- substitutional F at the O site in amorphous InGaZnO4, at an O site originally bonded to Ga at 1.88 Å, Zn at 2.06 Å, Ga at 2.15 Å, In at 2.18 Å, Fermi level at the conduction band minimum, against ½F2 and ½O2: HISS (remark: a learned potential made the glass; not checked against measurements; one site in one model; may include the glass's own relaxation) formation energy of the defect in the +1 charge state -1.07 eV, formation energy of the defect in the -1 charge state 0.69 eV